DFT results

InP, Be_{In}–Se_{P} center, charge 0, atom: Be with 3 P at 2.21 Å and 1 Se at 2.47 Å, part of the defect
functional: PBEsol ΔSCF on r2SCAN geometries
remark: such values missed their lab check, which had only other elements; one k-point can split like atoms by about 0.3 eV
Be 1s core-level binding energy shift relative to substitutional Be on the In site in charge state -1: 0.60 eV